| compound | symmetry | system | functional | result |
|---|---|---|---|---|
| Ag2Rh4HfSi | No. 123 | - | DFT (PBEsol) | enthalpy of formation -0.40 eV atom⁻¹ |
| Ga3Co2Mg2 | No. 12 | -2% biaxial strain in the (001) plane | DFT (PBEsol) | near-Fermi-level density of states (DOS, window half-width ≈ 0.2 eV) 0.560 states/eV per atom; strain energy per atom 5.223 meV atom⁻¹; average in-plane stress (tensile positive) -2.790 GPa |
| CdAuKS2 | No. 13 | - | DFT (PBEsol) | orientationally averaged effective hole mass (harmonic average) 0.897 m_e; VRH shear modulus G 9.35 GPa; polycrystalline Young's modulus (Hill) 24.83 GPa; VRH Poisson's ratio 0.328; polycrystalline longitudinal elastic wave velocity v_l 2.594 km s⁻¹ |
| MnRh2Ga | I4/mmm | on the lattice of VRh2Ga | r2SCAN meta-GGA | near-Fermi-level density of states (DOS, window half-width ≈ 0.2 eV) 0.779 states/eV per atom; mean carrier speed at the Fermi energy 3.767 10⁵ m/s; spin polarisation of the electronic states near the Fermi level 44.87 %; maximum atom-resolved spin moment 3.722 μ_B |